First-principles data

At the r2SCAN level, GaAlLi₂K₄P₄ (space group I222, orthorhombic) ((001) biaxial strain, ε = -1.5%) shows an average volume per atom of 22.6 Å^3/atom.

According to PBEsol, CdZnO₄ (space group P2₁/c, monoclinic) has an average volume per atom of 11.0 Å^3/atom.